Calculated properties

ordered Mo0.75W0.25S2, 2D slab, +0.8% biaxial strain in its plane by HSE06@PBE => ionisation energy 6.04 eV
Mn2AsPS6, 2D slab by r2SCAN+rVV10 (remark: doubtful) => ionisation energy 4.69 eV
Cd2SSe, sheet by hybrid DFT (HSE06) (remark: doubtful) => ionisation energy 5.40 eV
ordered W0.5Mo0.5S2, 2D slab by vdW-DF-cx => ionisation energy 5.94 eV
HfSSe, 2D slab by DFT (LDA) (remark: doubtful) => ionisation energy 5.85 eV
GaSBr, 2D slab, +1% biaxial strain in its plane by DFT (r2SCAN) => ionisation energy 6.79 eV
Al3TeSeS, 2D slab by revPBE => ionisation energy 5.56 eV
In4TeSeS2, 2D slab by HSE06@PBE (remark: doubtful) => ionisation energy 6.29 eV
GaSe, sheet, -0.8% biaxial strain in its plane by DFT (PBE) => ionisation energy 5.80 eV
W3S5Se, 2D slab, +2.25% uniaxial strain along a shortest lattice vector, other dimensions held by HSE06@PBE (remark: doubtful) => ionisation energy 5.62 eV
ordered WTe1.5S0.5, 2D slab by rVV10 (remark: doubtful) => ionisation energy 5.19 eV
ordered Hf0.75Zr0.25Se2, 2D slab, +0.75% biaxial strain in its plane by RPBE+SOC => ionisation energy 5.40 eV
PbSe, 2D slab, +1% biaxial strain in its plane by LAK => ionisation energy 4.61 eV
TiPtS2Se2, 2D slab by DFT (PBEsol) => ionisation energy 5.28 eV
BAs, 2D slab by HSE06@PBE => ionisation energy 5.14 eV
InGaSe2, sheet by PBEsol+D3 (remark: doubtful) => ionisation energy 6.05 eV